Calculated properties

r2SCAN-D4//PBE0-D3(BJ) predicts that the gas-phase reaction RuOF2 → RuOF + F (remark: not checked against measurements; a ground state's spin is unsure) has an enthalpy of reaction at 298 K of 445.0 kJ mol⁻¹. rev-vdW-DF2//PBE0-D3(BJ) predicts that the gas-phase reaction Al(CH3)ClF → AlF + CH3Cl (remark: not checked against measurements) has an enthalpy of reaction at 298 K of 260.5 kJ mol⁻¹. ωB97M-V//PBE0-D3(BJ) gives the gas-phase reaction cyclo[CH2CH2CH2CH2CH2CH2] → cyclo[CH2CH2CH2CH2CH2CH] + H an enthalpy of reaction at 298 K of 412.0 kJ mol⁻¹. rev-vdW-DF2//PBE0-D3(BJ) predicts that the gas-phase reaction CH3I → CH3 + I has an enthalpy of reaction at 298 K of 238.8 kJ mol⁻¹. r2SCAN-D4//PBE0-D3(BJ) gives the gas-phase reaction Ru(acac)2 + H2O → Ru(OH)(acac) + Hacac (acac: acetylacetonato) (remark: not checked against measurements; a ground state's spin is unsure; a structure keeps a stray imaginary mode) an enthalpy of reaction at 298 K of 160.0 kJ mol⁻¹. r2SCAN-D4//ωB97X-D3(BJ) predicts that the gas-phase ligand exchange RuCp2 + AlH3 → RuHCp + AlH2Cp (remark: not checked against measurements) has a ΔH$_{rxn}$ at 298 K of 271.7 kJ mol⁻¹. CCSD(T)//PBE0-D3(BJ) gives the gas-phase reaction Se(NEt2)2 + NH3 → Se(NH2)(NEt2) + HNEt2 (remark: not checked against measurements) an enthalpy of reaction at 298 K of 16.9 kJ mol⁻¹. r2SCAN-D4//ωB97X-D3(BJ) gives the gas-phase formation of Sn(HCOO)Cl and HCl from SnCl$_2$ and HCOOH by protonolysis a ΔH$_{rxn}$ at 298 K of -3.2 kJ mol⁻¹. CCSD(T)//PBE0-D3(BJ) predicts that the gas-phase reaction Si2Cl6 + NH3 → SiCl3(NH2) + SiHCl3 (remark: not checked against measurements) has an enthalpy of reaction at 298 K of -76.3 kJ mol⁻¹. CCSD(T)//PBE0-D3(BJ) predicts that the gas-phase reaction InCp + HF → InF + CpH (remark: not checked against measurements) has an enthalpy of reaction at 298 K of 18.1 kJ mol⁻¹. ωB97M-V//ωB97X-D3(BJ) gives the homogeneous gas reaction in which GeCl$_4$ and Zn(C$_2$H$_5$)$_2$ swap ligands to yield GeCl$_3$CH$_2$CH$_3$ and Zn(C$_2$H$_5$)Cl (remark: not checked against measurements) a ΔH$_{rxn}$ at 298 K of -125.0 kJ mol⁻¹, a ΔG of reaction at 100 °C and 1 bar of -128.6 kJ mol⁻¹, a ΔG of reaction at 200 °C and 1 bar of -129.5 kJ mol⁻¹, a ΔG of reaction at 300 °C and 1 bar of -130.3 kJ mol⁻¹ and a ΔG of reaction at 400 °C and 1 bar of -131.2 kJ mol⁻¹. ωB97M-V//ωB97X-D3(BJ) predicts that the gas-phase ligand exchange Si(CH3)3(N(CH3)2) + Al(CH3)3 → Si(CH3)4 + Al(N(CH3)2)(CH3)2 (remark: not checked against measurements) has a ΔH$_{rxn}$ at 298 K of -41.1 kJ mol⁻¹, a ΔG of reaction at 100 °C and 1 bar of -30.6 kJ mol⁻¹, a ΔG of reaction at 200 °C and 1 bar of -28.6 kJ mol⁻¹, a ΔG of reaction at 300 °C and 1 bar of -26.6 kJ mol⁻¹ and a ΔG of reaction at 400 °C and 1 bar of -24.8 kJ mol⁻¹. CCSD(T)//PBE0-D3(BJ) predicts that the gas-phase reaction Mo(iPrCp)2H2 + NH3 → Mo(iPrCp)H2(NH2) + iPrCpH (remark: not checked against measurements) has an enthalpy of reaction at 298 K of 233.5 kJ mol⁻¹. ωB97M-V//PBE0-D3(BJ) gives the gas-phase reaction As(OiPr)3 → As(OH)(OiPr)2 + propene (remark: not checked against measurements) an enthalpy of reaction at 298 K of 60.7 kJ mol⁻¹, a Gibbs free energy change of the reaction at 298 K and 1 bar of 5 kJ mol⁻¹, a Gibbs free energy change of the reaction at 500 K and 1 bar of -35 kJ mol⁻¹ and a Gibbs free energy change of the reaction at 700 K and 1 bar of -75 kJ mol⁻¹. ωB97M(2)//PBE0-D3(BJ) gives the gas-phase reaction RhCl(CO)2 → RhCl(CO) + CO (remark: not checked against measurements; spin-orbit coupling is treated only roughly) an enthalpy of reaction at 298 K of 206.9 kJ mol⁻¹. RPBE//PBE0-D3(BJ) predicts that the gas-phase reaction Al(N(CH3)2)2(acac) → Al(N(CH3)2)(CH3N)(acac) + CH3 (acac: acetylacetonate) (remark: not checked against measurements) has an enthalpy of reaction at 298 K of 309.0 kJ mol⁻¹. PBE0-D3(BJ) gives the gas-phase reaction Rh(cod)Cp → Rh(cyclo[CH2CH2CHCHCH2CHCHCH])Cp + H (cod: 1,5-cyclooctadiene) (remark: not checked against measurements) an enthalpy of reaction at 298 K of 357.6 kJ mol⁻¹ and a Δ$_r$S(298 K, 1 bar) of 122 J/(mol K). RPBE//PBE0-D3(BJ) gives the gas-phase reaction SiI(CH3)3 → Si(CH3)3 + I (remark: not checked against measurements) an enthalpy of reaction at 298 K of 295.7 kJ mol⁻¹. rev-vdW-DF2//PBE0-D3(BJ) gives the gas-phase reaction CH3CH(CH3)NC(CH3)NC(CH3)CH3 → CH3C(CH3)NC(CH3)NH + CH3CHCH2 (remark: not checked against measurements) an enthalpy of reaction at 298 K of 81.2 kJ mol⁻¹. r2SCAN-D4//ωB97X-D3(BJ) gives the gas-phase insertion reaction of SiH$_2$ with MoCl$_5$ giving Mo(SiH$_2$Cl)Cl$_4$ (remark: the same calculation in ωB97M-V missed its lab check on transition metals' reaction enthalpies) a ΔH$_{rxn}$ at 298 K of -287.1 kJ mol⁻¹. ωB97M(2)//PBE0-D3(BJ) predicts that the gas-phase reaction Ta(NtBu)(NMe2)3 + H2 → Ta(NtBu)H(NMe2)2 + HNMe2 (remark: not checked against measurements) has an enthalpy of reaction at 298 K of 84.0 kJ mol⁻¹. ωB97M-V//PBE0-D3(BJ) gives the gas-phase reaction SiHMe3 + NH3 → SiHMe2(NH2) + CH4 an enthalpy of reaction at 298 K of -55.4 kJ mol⁻¹, a Gibbs free energy change of the reaction at 298 K and 1 bar of -56 kJ mol⁻¹, a Gibbs free energy change of the reaction at 500 K and 1 bar of -56 kJ mol⁻¹ and a Gibbs free energy change of the reaction at 700 K and 1 bar of -56 kJ mol⁻¹. r2SCAN-D4//PBE0-D3(BJ) predicts that the gas-phase reaction Ge(NEt2)2 → GeH(NEt2) + EtN=CHMe (remark: not checked against measurements) has an enthalpy of reaction at 298 K of 114.7 kJ mol⁻¹. ωB97M(2)//PBE0-D3(BJ) predicts that the gas-phase reaction VCp2 + H2O → VCp(OH) + CpH (remark: not checked against measurements) has an enthalpy of reaction at 298 K of 126.3 kJ mol⁻¹.